{"compound": "CaMg2P2O8", "space_group": "P-3", "system": "(10-11) surface, 3.8 Å film", "method": "HISS", "valence band maximum below the vacuum level [eV]": 9.08}
{"compound": "ScZr2Bi", "space_group": "Cmcm, orthorhombic", "system": "(001) slab, 6.4 Å film", "method": "r2SCAN", "surface energy [J m⁻²]": 1.42}
{"compound": "Sc4Ru3Ga", "space_group": "R-3m, rhombohedral", "system": "neutral Ru on the Sc site (Ru_{Sc}) (next to 1 Ga, 7 Ru and 6 Sc), 32-atom cell", "method": "r2SCAN", "mean density of states in a window of roughly ±0.4 eV centred on EF [states/eV per atom]": 0.522}
{"compound": "TiMo2GaC2", "space_group": "P6_3/mmc, hexagonal", "method": "r²SCAN+D3(BJ)-ATM", "mean density of states in a window of roughly ±0.4 eV centred on EF [states/eV per atom]": 0.414}
{"compound": "La3Sb2S", "space_group": "P-3m1", "system": "(10-10) surface, 11.5 Å film", "method": "PBEsol", "mean density of states in a window of roughly ±0.2 eV centred on EF [states/eV per atom]": 0.566}
{"compound": "L12 Mn3Ge", "space_group": "Pm-3m, cubic", "system": "Co-on-Mn substitution (Co_{Mn}), 1 in 24", "method": "r2SCAN", "substitution energy E_sub [eV]": -0.39}
{"compound": "VSn2S4Se2", "space_group": "C2/m, monoclinic", "system": "2D sheet, 1 layer", "method": "r²SCAN+D3(BJ)", "magnetic moment per atom [Bohr magnetons per atom]": 0.11}
{"compound": "Zr6AlO", "space_group": "R-3", "method": "HSE06", "mean density of states in a window of roughly ±0.2 eV centred on EF [states/eV per atom]": 0.605}
{"compound": "Cr4Fe5", "space_group": "I4/mmm, tetragonal", "system": "(110) slab, 11.8 Å film", "method": "PBEsol", "WF [eV]": 5.10}
{"compound": "Pt5Al", "space_group": "P4/mmm, tetragonal", "system": "(110) slab, 9.8 Å film", "method": "LDA", "remark": "doubtful: it includes the strain energy of another functional's geometry", "surface energy [J m⁻²]": 2.19}
{"compound": "ZrPdGe", "space_group": "Pnma, orthorhombic", "system": "(001) slab, 11.5 Å film", "method": "r2SCAN", "mean NN distance [Å]": 2.617, "slab thickness d between the centres of the outermost atoms [Å]": 10.16, "separation of the closest pair of atoms [Å]": 2.516}
{"compound": "Nb2VRh", "space_group": "P42/mmc", "system": "Mo substituting for V, 1 in 8", "method": "r2SCAN", "mean density of states in a window of roughly ±0.4 eV centred on EF [states/eV per atom]": 0.962}